## V$_2$CuGa (space group P2$_1$/m)
MACE-MPA-0 (machine-learned potential) results
average volume per atom: 13.3 A^3/atom

## CdHg$_2$Te$_3$ (space group Cc)
r²SCAN results
length of lattice vector a: 8.046 Å
b lattice parameter: 13.95 Å
lattice constant c: 8.035 Å

## CoCuAl (space group P2$_1$/m), neutral Cu on the Co site (CuCo), 24-atom host supercell, chemical potentials taken from the elemental phases
AM05 results
remark: doubtful: it includes the strain energy of another functional's geometry
formation enthalpy: -0.19 eV

## Pt$_2$NiCu$_9$ (space group P-3m1), Pt-site Ga (GaPt), 1 of 6 replaced
r²SCAN results
energy of substitution: -0.25 eV